{"compound": "Zr2Nb2CN", "space_group": "P4mm", "system": "neutral C-on-N antisite, 24-atom cell", "method": "BEEF-vdW", "density of states within about 0.4 eV of the Fermi level [states/eV per atom]": 0.716}
{"compound": "AlCo6Si", "space_group": "#123", "system": "neutral Co-site vacancy (next to 4 Al and 8 Co), supercell size: 32 atoms", "method": "GGA-PBEsol", "density of states within about 0.4 eV of the Fermi level [states/eV per atom]": 1.273, "spin polarisation near the Fermi level [%]": -52.75, "net spin moment of the cell [μB]": 24.5, "largest spin moment on one atom [μB]": 1.550}
{"compound": "Al2LaPd5", "space_group": "#139", "method": "r²SCAN-L", "density of states within about 0.4 eV of the Fermi level [states/eV per atom]": 0.299}
{"compound": "HfIn2N4Zr", "space_group": "#74", "method": "GGA-PBEsol", "density of states within about 0.4 eV of the Fermi level [states/eV per atom]": 0.194, "energy of mixing from HfInN2 and ZrInN2 in the P4/nmm structure [meV/atom]": -1.239}
{"compound": "Ag4Sn2Se5", "space_group": "P-1", "method": "r²SCAN+SOC", "density of states within about 0.4 eV of the Fermi level [states/eV per atom]": 0.465}
{"compound": "Ba2NiP", "space_group": "#160", "system": "neutral Ba-site vacancy (site 2 of 2), supercell size: 28 atoms", "method": "HSE06 hybrid DFT", "density of states within about 0.4 eV of the Fermi level [states/eV per atom]": 0.466}
{"compound": "Mn5Si3-type Zr5Si3", "space_group": "P63/mcm", "method": "GGA-PBEsol", "density of states within about 0.4 eV of the Fermi level [states/eV per atom]": 0.522}
{"compound": "Sc6ZnBi2", "space_group": "P-62m", "system": "neutral H interstitial, 27-atom cell", "method": "HSE12", "density of states within about 0.4 eV of the Fermi level [states/eV per atom]": 0.618}
{"compound": "BMg", "space_group": "#166", "method": "GGA-PBEsol", "density of states within about 0.4 eV of the Fermi level [states/eV per atom]": 0.225}
{"compound": "Hf2TiPt2Ni2As4", "space_group": "Pm", "system": "Co substituting for Ni (9-fold site), 1 in 6", "method": "HSE06 hybrid DFT", "density of states within about 0.4 eV of the Fermi level [states/eV per atom]": 0.189}
{"compound": "Zr3Ag3S8", "space_group": "R-3m", "system": "Hf substituting for Zr, 1 in 6", "method": "HSE12s", "remark": "doubtful: the cells may differ in a second way, such as a distortion that only some of them made, so their differences needn't come from the stated change", "density of states within about 0.4 eV of the Fermi level [states/eV per atom]": 0.209}
{"compound": "AsCuZn", "space_group": "#36", "system": "S replacing As, 1/8 substitution", "method": "MS1", "density of states within about 0.4 eV of the Fermi level [states/eV per atom]": 0.179}
{"compound": "Ni9SbSn2", "space_group": "#139", "method": "HSE06 hybrid DFT", "density of states within about 0.4 eV of the Fermi level [states/eV per atom]": 0.428}
{"compound": "CuGe2La2Pd", "space_group": "#187", "system": "Si replacing Ge (next to 3 Pd), with 5.56% silicon", "method": "HSE06 hybrid DFT", "remark": "doubtful", "density of states within about 0.4 eV of the Fermi level [states/eV per atom]": 0.442}
{"compound": "W2B3", "space_group": "Imm2", "method": "N12", "density of states within about 0.4 eV of the Fermi level [states/eV per atom]": 0.290}
{"compound": "Ga3La2SnZn4", "space_group": "#115", "system": "neutral Zn self-interstitial, supercell size: 30 atoms", "method": "r2SCAN meta-GGA", "density of states within about 0.4 eV of the Fermi level [states/eV per atom]": 0.242}
{"compound": "Ba2Ga6PdPt", "space_group": "#166", "method": "GGA-PBEsol", "density of states within about 0.4 eV of the Fermi level [states/eV per atom]": 0.295}
{"compound": "HfTaSSe3", "space_group": "P3m1", "system": "neutral Hf vacancy, 24-atom cell", "method": "MS0", "density of states within about 0.4 eV of the Fermi level [states/eV per atom]": 0.585}
{"compound": "AlCu2Pt", "space_group": "#12", "method": "DFT-LDA", "density of states within about 0.4 eV of the Fermi level [states/eV per atom]": 0.308}
{"compound": "AlLaZn", "space_group": "#44", "system": "neutral Zn antisite on the La site (site 1 of 2), supercell size: 24 atoms", "method": "r2SCAN meta-GGA", "remark": "doubtful: the average over energy may be far from the value at the Fermi level itself, and can even change the other way", "density of states within about 0.4 eV of the Fermi level [states/eV per atom]": 0.464}
{"compound": "HfPd3", "space_group": "#221", "method": "vdW-DF2", "remark": "doubtful: the average over energy may be far from the value at the Fermi level itself, and can even change the other way", "density of states within about 0.4 eV of the Fermi level [states/eV per atom]": 0.800}
{"compound": "Co5RuTa2", "space_group": "#65", "system": "Ni replacing Ru, 1/4 substitution", "method": "GGA-PBEsol", "density of states within about 0.4 eV of the Fermi level [states/eV per atom]": 1.078}
{"compound": "CoCu12Pt", "space_group": "#148", "method": "r2SCAN meta-GGA", "remark": "not the ground state", "density of states within about 0.4 eV of the Fermi level [states/eV per atom]": 0.340, "spin polarisation near the Fermi level [%]": -10.35, "largest spin moment on one atom [μB]": 1.909, "energy of mixing from PtCu6 and CoCu6 in the R-3 structure [meV/atom]": 1.559}
{"compound": "rock-salt CTa", "space_group": "#225", "system": "Ga replacing Ta, 1/27 substitution", "method": "r²SCAN+SOC", "density of states within about 0.4 eV of the Fermi level [states/eV per atom]": 0.274}
{"compound": "Cu3Ni", "space_group": "#12", "method": "SCAN+rVV10", "density of states within about 0.4 eV of the Fermi level [states/eV per atom]": 0.478}
{"compound": "Co3Fe", "space_group": "#129", "method": "r²SCAN+rVV10", "density of states within about 0.4 eV of the Fermi level [states/eV per atom]": 0.707, "spin polarisation near the Fermi level [%]": -64.44, "largest spin moment on one atom [μB]": 2.994}
{"compound": "Al2CuNi", "space_group": "#225", "system": "Zn replacing Cu, 1/8 substitution", "method": "GGA-PBEsol", "density of states within about 0.4 eV of the Fermi level [states/eV per atom]": 0.233}
{"compound": "Y8BTe4S3", "space_group": "R-3m", "system": "Se substituting for S, 1 in 6", "method": "DFT-LDA", "density of states within about 0.4 eV of the Fermi level [states/eV per atom]": 0.341}
{"compound": "CoAg2Cu2", "space_group": "Fmmm", "method": "r2SCAN meta-GGA", "density of states within about 0.4 eV of the Fermi level [states/eV per atom]": 0.417, "spin polarisation near the Fermi level [%]": -33.34, "largest spin moment on one atom [μB]": 1.832}
{"compound": "Ir3Ru", "space_group": "#139", "system": "Fe replacing Ir (site 2 of 2), 1/24 substitution", "method": "rVV10", "density of states within about 0.4 eV of the Fermi level [states/eV per atom]": 0.925, "spin polarisation near the Fermi level [%]": -0.32, "largest spin moment on one atom [μB]": 2.189}
{"compound": "TaIr2Cu", "space_group": "I4/mmm", "method": "GGA-PBEsol", "density of states within about 0.4 eV of the Fermi level [states/eV per atom]": 0.576}
{"compound": "CoNi6Pt", "space_group": "#187", "method": "GGA-PBEsol", "density of states within about 0.4 eV of the Fermi level [states/eV per atom]": 1.490, "spin polarisation near the Fermi level [%]": -66.04, "shear modulus (Hill average) [GPa]": 86.04, "Young's modulus (Hill average) [GPa]": 230.2, "highest zone-centre vibration of the computed cell [cm⁻¹]": 294.8, "largest spin moment on one atom [μB]": 1.881}